Q: What does hybrid DFT (HSE06) give for beta-O4TeV (P21/c, No. 14)?
A: The computed direct gap Eg^dir is 3.55 eV and the computed band gap including spin-orbit coupling is 3.49 eV.

Q: What does hybrid DFT (HSE06) give for cubic HgIn2O4 (Fd-3m, No. 227)?
A: The computed direct gap Eg^dir is 1.68 eV.

Task: estimate the hybrid DFT (HSE06) result for rhombohedral GaLu3O6 (R-3, No. 148).
Answer: computed direct gap Eg^dir 5.79 eV and computed band gap including spin-orbit coupling 5.62 eV

Task: estimate the hybrid DFT (HSE06) result for orthorhombic Cd2MgTe3 (Imm2, No. 44).
Answer: computed direct gap Eg^dir 2.06 eV, density ρ 5.02 g/cm³ and decomposition energy (negative if stable) 3 meV/atom